Computed values

Formula	Symmetry	Case	Method	Remark	Result
amorphous InGaZnO4 with 6.9 OH per nm²	-	N atom (in C10H31N5Ta; bonded to 2 C and Ta; one of 3 alike) of reacted Ta(NMe2)5 (turned into C10H31N5Ta (with H from the slab, on Ga and O)), coverage 0.86 per nm²	PBEsol ΔSCF on r2SCAN+rVV10 geometries	its lab check passed, but had no case like this; one small patch, and a learned potential made the glass; the surface is metastable, as it has a lower form; other products may be lower	EB(N 1s) (adsorbate-free surface E_vac = 0, calibrated to one experimental line) 403.07 eV
orthorhombic BaPd4B	Pnma	r²SCAN geometry, b < a < c setting	r2SCAN + spin-orbit coupling + Boltzmann transport with a constant mean free path	not checked against measurements	transverse ordinary magnetoresistance Δρ/ρ0 (three-axis mean, B × mean free path = 100 T·nm) 6.1 %; transverse ordinary magnetoresistance Δρ/ρ0 (three-axis mean, B × mean free path = 1000 T·nm) 130 %; orbital Δρ/ρ (B ∥ I, three-axis average, Bℓ = 100 T nm) 2.2 %; orbital Δρ/ρ (B ∥ I, three-axis average, Bℓ = 1000 T nm) 25 %
reaction in water from reactants Si(NH2)(NHSiH3)3 and H3PO4 to products NH3 and Si(NHSiH3)3(OP(O)(OH)2)	-	non-ionized species at 1 mol·L⁻¹ in pure water, solvent not modeled explicitly	r2SCAN-D4/SMD//B3LYP-D4	checked against only a few measurements	free energy of reaction ΔGr (T = 25 °C) -41.0 kJ mol⁻¹
wurtzite AlN co-doped with Ca (4.17% of cation sites) and Sn (4.17% of cation sites)	-	unstressed, disorder represented by a single Al44Ca2Sn2N48 quasirandom cell	r2SCAN+rVV10	-	mean Z*⊥(N), perpendicular to c -2.55 e; mean c-axis Born effective charge of N -2.71 e
gaseous Cu(hfac)2(OMe2)	-	hfac: hexafluoroacetylacetonato	PBE0-D3(BJ)	-	shortest Cu-O bond length (center to ligand) 1.932 angstrom; maximum centre–ligand Cu–O bond distance 2.321 angstrom; intrinsic atomic orbital (IAO) charge of the central Cu atom 1.32 e; q(Cu) of the central atom from Bader analysis 1.31 e
HfCl4 adsorbed on Ge(100)-(2×1), with one Cl on each dimer atom	-	coverage 0.78 per nm², intact	RPA+rSE@PBEsol//r2SCAN+rVV10	not checked against measurements; probably bound too strongly, as single excitations are large	adsorption energy (negative if bound) -0.61 eV
dissociative electron capture by gaseous PtI2 to give PtI⁻ and atomic iodine	-	-	ωB97M-V//ωB97X-D3(BJ)	not checked against measurements	thermodynamic threshold (T = 0 K) 0.08 eV
AlFI2/NiAl(110) with mixed Al/Ni termination	-	-	RPBE//rev-vdW-DF2	the same calculation in rev-vdW-DF2 missed its lab check; a bond is so stretched that an adsorbate may be little more than its pieces; some starts fell apart, so it may be short-lived	adsorption energy E_ads (negative = bound) -1.05 eV; E_f (vs. Al(s), HF(g), HI(g), H2(g)) -4.00 eV
Al(CH3)3Cl* + WOCl3* → Al(CH3)2Cl* + WO(CH3)Cl3* on W(110)	-	-	harmonic transition-state theory on RPBE//rev-vdW-DF2	a bond is so stretched that an adsorbate may be little more than its pieces; the barrier may be far too high, as the path may not begin at the reactant's lowest pose; only an estimate, as no saddle converged; further bonds break past the saddle	log₁₀(k1/s⁻¹), forward step, per site with θ = 1 for each adsorbed reactant, T = 200 °C -17.7; log₁₀(k1/s⁻¹), forward step, per site with θ = 1 for each adsorbed reactant, T = 300 °C -12.1; log₁₀(k1/s⁻¹), forward step, per site with θ = 1 for each adsorbed reactant, T = 400 °C -8.1
gas-phase reaction Ga(OtBu)3 → Ga(OtBu)2 + OtBu	-	-	r2SCAN-D4//PBE0-D3(BJ)	not checked against measurements	BDE at 298 K 354.2 kJ mol⁻¹
tetragonal RbCu4Se3	P4/mmm	r²SCAN geometry	r2SCAN	-	areal ballistic conductance for transport normal to the (001) plane 0.0841 ×10¹⁵ S/m²; areal ballistic conductance for transport normal to the (100) plane 0.277 ×10¹⁵ S/m²; areal ballistic conductance for transport normal to the (110) plane 0.261 ×10¹⁵ S/m²; areal ballistic conductance for transport normal to the (101) plane 0.264 ×10¹⁵ S/m²; areal ballistic conductance for transport normal to the (111) plane 0.255 ×10¹⁵ S/m²
3-layer stack of WSi2N4 in AbBcBbA BcCaCcB CbBaBbC stacking	-	site order: bottom to top, uppercase = anion	rev-vdW-DF2	not checked against measurements	interlayer distance between the facing atomic planes of layers 1 and 2 from the bottom 2.997 angstrom; interlayer distance between the facing atomic planes of layers 2 and 3 from the bottom 2.892 angstrom
adsorbate-free Cu2O(111)	-	ordered monolayer of the thiol C12H10S (R-SH → RS* + H*, R = biphenyl-4-yl, H* on a surface anion), grafting density 4.84 molecules/nm², 3 per simulation cell	BEEF-vdW on rev-vdW-DF2 geometries	not checked against measurements; a non-stoichiometric surface may be more stable; the molecules pull a cation off the surface, and may etch it	energy of reaction per attached molecule starting from the unfunctionalised substrate and the gas (negative if downhill) -1.61 eV
gas-phase reaction Co(Me-amd)2 → Co(Me-amd)(CH3) + CH3NCNCH3	-	Me-amd: N,N'-dimethylacetamidinate	rev-vdW-DF2//PBE0-D3(BJ)	the same calculation in ωB97M-V missed its lab check on main-group barriers; the saddle lies below the separated products; a ground state's spin is unsure; a bond opens before this saddle, over an unknown barrier	single-step activation enthalpy at 298 K 204.0 kJ mol⁻¹
CH3N(CH2)NH2* dissociation to CH3N(CH)NH2* + H* at the (111) surface of rhodium	-	-	RPBE//rev-vdW-DF2	-	Ea from the adsorbed reactant 0.72 eV
RhCl3⁺ + Cl + 2e⁻ channel in electron ionization of gaseous RhCl4	-	-	ωB97M-V//ωB97X-D3(BJ)	not checked against measurements; a ground state's spin is unsure	thermodynamic threshold (T = 0 K) 12.07 eV
a single Cu adatom at a close-packed step, with Al in every second site of its edge, of Cu(100)	-	-	r2SCAN+rVV10	the added element's arrangement is assumed	distance to the closest Cu atom at the foot of the step 2.38 angstrom; Bader charge at the step's foot 0.01 e; Hirshfeld local magnetic moment magnitude at the bottom of the step 0.00 μB
gas-phase dissociative ionization e⁻ + BCl(OiPr) → B(OiPr)⁺ + Cl + 2 e⁻	-	-	PBE0-D3(BJ)//ωB97X-D3(BJ)	not checked against measurements	thermodynamic threshold (T = 0 K) 11.82 eV
gaseous Rh(OAc)	-	name: (acetato)rhodium	ωB97M-V//ωB97X-D3(BJ)	-	Rh 4d character of the vertically ionized orbital 96 %; O 2p character of the vertically ionized orbital 4 %; RMS radius of the orbital vacated by vertical ionization 1.0 angstrom
amorphous HfO2 with 6.7 OH per nm²	-	reaction C3H7Cl2OSi* + H2O → C3H8Cl2OSi + OH* at a full inhibitor layer of trichloro(propyl)silane (bound by Si(nPr)Cl3 + H* → SiC3H7Cl2* + HCl; 2.5 per nm²), 1.19 nm² cell, gas at 10 Pa	transition-state theory on rev-vdW-DF2//r2SCAN+rVV10	r2SCAN+rVV10 missed its lab check on layers' densities and losses; one patch of a glass that a learned potential made; the loss may only thin the layer	log10 of the net rate per site in s⁻¹ at 150 °C, for this reaction in the absence of competing ones -3.2; log10 of the net rate per site in s⁻¹ at 250 °C, for this reaction in the absence of competing ones -2.5; log10 of the net rate per site in s⁻¹ at 350 °C, for this reaction in the absence of competing ones -2.0; log10 of the net rate per site in s⁻¹ at 450 °C, for this reaction in the absence of competing ones -1.7
Σ11 (110) twist grain boundary in fcc Al	-	-	r2SCAN	not checked against measurements	work of separation relative to the crystal's relaxed free surfaces 1.51 J/m²; energy per unit area to cleave the defect-free crystal along the boundary planes 2.20 J/m²
amorphous mixed oxide of indium, gallium and zinc in the atomic proportions 4:1:1	-	O atom (bonded to 3 In; to 3 In and 1 Zn without the defect; 3.50 Å from the defect) at interstitial H (charge -1; as a hydroxyl; nearest metals In at 2.3 Å, Zn at 2.4 Å, In at 2.6 Å, In at 2.7 Å and In at 3.4 Å)	r2SCAN	such values missed their lab check; a learned potential made the glass; it may ionize in a larger cell; metals trap two of the electrons, and in HSE06 such forms are almost never as stable as charge +1; includes a lasting rearrangement of the glass	¹⁷O C_Q 4.46 MHz; asymmetry parameter η of the electric field gradient tensor 0.50
α-cristobalite SiO2(101) with 4.9 single silanols per nm²	-	O atom (in Cl3H2HfO3Ti; bonded to H, Hf and Ti) of the adsorbed product of the step Hf-O-H* + TiCl4 → Hf-O-TiCl3* + HCl (earlier: HfCl4 binds at O-H and loses Cl as HCl, then H2O replaces the grafted group's Cl with OH, releasing HCl (three times)), coverage 0.61 per nm²	PBEsol ΔSCF on r2SCAN+rVV10 geometries	not checked against measurements; the product may have lower forms	oxygen 1s core-electron binding energy shift (ΔCEBE) from O bonded to 2 H in gaseous H2O -1.68 eV
rhombohedral lithium niobate	R3c	interstitial Ti atom, using elemental reference phases for the atomic chemical potentials	HSE06	a lower state may be missing; a hybrid suits this metal reservoir poorly; not checked against measurements	energy of formation for net charge +2 with the electron chemical potential at the VBM -9.12 eV